Simulation summary

We ran MS-B86bl on Os₂B₃ (space group P6₃/mmc) and found that its mean density of states in a window of roughly ±0.2 eV centred on EF is 0.183 states/eV per atom.
We ran DFT-HSE06 on Ti₅MoRu₄ (space group P4/mmm) and found that its mean density of states in a window of roughly ±0.2 eV centred on EF is 0.359 states/eV per atom.
When Mg₃La₄Sn (space group R3̄m) is calculated with DFT (LDA), the mean density of states in a window of roughly ±0.2 eV centred on EF is 1.055 states/eV per atom.
We ran DFT (LDA) on SrScSb (space group I4/mmm) and found that its mean density of states in a window of roughly ±0.2 eV centred on EF is 1.273 states/eV per atom.
We ran DFT (LDA) on SrAuAl₂Ge (space group I4mm) (with the lattice vectors of SrAuIn₂Ge) and found that its mean density of states in a window of roughly ±0.2 eV centred on EF is 0.308 states/eV per atom.
We ran DFT-PBEsol on Zr₂NbSb (space group Ama2) and found that its mean density of states in a window of roughly ±0.2 eV centred on EF is 1.366 states/eV per atom.
We ran vdW-DF3-opt1 on B20 PtAl (space group P2₁3) (+0.5% strain applied along the [110] axis) and found that its mean density of states in a window of roughly ±0.2 eV centred on EF is 0.214 states/eV per atom.
We ran HSE12s on ordered TiP₀.₅Sb₀.₅ (space group P6₃/mmc) (+2% strain applied along the [112̄0] axis) and found that its mean density of states in a window of roughly ±0.2 eV centred on EF is 0.289 states/eV per atom, its energy relative to the unstrained structure is 3.228 meV atom⁻¹ and its uniaxial normal stress (compression negative) is 2.993 GPa.
When Ba₂In₇Sn (space group P4̄m2) (-1% strain applied along the [110] axis) is calculated with DFT-r2SCAN (remark: doubtful), the mean density of states in a window of roughly ±0.2 eV centred on EF is 0.257 states/eV per atom.
We ran DFT-PBEsol on Li₂CuIn (space group F4̄3m) (with the lattice vectors of Li₂AgIn) and found that its mean density of states in a window of roughly ±0.2 eV centred on EF is 0.347 states/eV per atom and its average Fermi velocity is 9.489 10⁵ m/s.
We ran DFT-r2SCAN on Y2CoNi3Si4 (space group P-4m2) (+0.5% biaxial strain in the (100) plane) and found that its mean density of states in a window of roughly ±0.2 eV centred on EF is 0.394 states/eV per atom, its near-EF spin polarization is 13.40 % and its largest local magnetic moment (spin contribution) is 0.842 μ_B.
We ran DFT-HSE06 on Ti₆GaSi (space group P6̄m2) and found that its mean density of states in a window of roughly ±0.2 eV centred on EF is 0.396 states/eV per atom.
We ran DFT (LDA) on Ba2YZrO6 (space group C2/m) (+1.5% biaxial strain in the (010) plane) and found that its mean density of states in a window of roughly ±0.2 eV centred on EF is 1.012 states/eV per atom.
We ran DFT (LDA) on tungsten hemiboride (space group I4/mcm) (at 9 GPa) and found that its mean density of states in a window of roughly ±0.2 eV centred on EF is 0.578 states/eV per atom.
When RhZn₇ (space group Fm3̄m) is calculated with DFT-HSE06 (remark: doubtful), the mean density of states in a window of roughly ±0.2 eV centred on EF is 0.282 states/eV per atom.
When cobalt metal (space group Pm3̄n) is calculated with DFT-r2SCAN, the mean density of states in a window of roughly ±0.2 eV centred on EF is 1.087 states/eV per atom, the near-EF spin polarization is -76.67 % and the largest local magnetic moment (spin contribution) is 1.928 μ_B. In the lab, Co (P63/mmc) shows an ordered moment of 1.72 μB (for Co, 0 K, neutron diffraction).